{"compound": "intermetallic ScAl", "space_group": "Pm-3m", "system": "La dissolved, rich limits set by the pure elements or spontaneous vacancies, ignoring other compounds", "method": "optB86b-vdW on r²SCAN geometries", "remark": "the same calculation in r2SCAN missed its lab check; may not be converged with the cell's size; this route is in doubt", "Q (V_Sc mechanism, equilibrium, Sc-rich, from the most stable site) [eV]": 2.69, "equilibrium activation energy for diffusion by the Al vacancy mechanism, relative to its most stable site (Sc-rich limit) [eV]": 3.13, "equilibrium activation energy for diffusion by the Sc vacancy mechanism, relative to its most stable site (Al-rich limit) [eV]": 1.74, "Q (V_Al mechanism, equilibrium, Al-rich, from the most stable site) [eV]": 5.98}